Calculated properties

Crystal & Case & Theory & Remark & Result \\
\hline
Ru(cyclo[CCHCHCHCHCH])(chd)* dissociation on Ru(10-15) (forming Ru(chd)* + cyclo[CCHCHCHCHCH]*) & chd: 1,3-cyclohexadiene & harmonic transition-state theory on RPBE//rev-vdW-DF2 & an adsorbate's ring lies on the surface, and has nearly left its metal & log10 of the rate constant of the forward reaction in s⁻¹ at 200 °C 1.2; log10 of the rate constant of the forward reaction in s⁻¹ at 300 °C 3.3; log10 of the rate constant of the forward reaction in s⁻¹ at 400 °C 4.7 \\
loss of one H atom from adsorbed CH3CCHC to the Ir(100) surface, leaving CH2CCHC* and H* & - & harmonic transition-state theory on rev-vdW-DF2 & this method missed its lab check on barriers & log10 of the rate constant of the forward reaction in s⁻¹ at 200 °C 6.4; log10 of the rate constant of the forward reaction in s⁻¹ at 300 °C 7.5; log10 of the rate constant of the forward reaction in s⁻¹ at 400 °C 8.3; log10 of the reverse rate constant in s⁻¹ at 300 °C, per site at unit coverages 5.3 \\
*N2H4 → *NH2NH + *H on Mo(110) predosed with chlorine to 5.3 atoms nm⁻² & lateral cell area: 1.12 nm² & harmonic transition-state theory on RPBE//rev-vdW-DF2 & the layer rearranges into a higher form than its reference, and a lower one may exist & log10 of the rate constant of the forward reaction in s⁻¹ at 200 °C 6.9; log10 of the rate constant of the forward reaction in s⁻¹ at 300 °C 8.0; log10 of the rate constant of the forward reaction in s⁻¹ at 400 °C 8.8; log10 of the reverse rate constant in s⁻¹ at 300 °C, per site at unit coverages 0.0 \\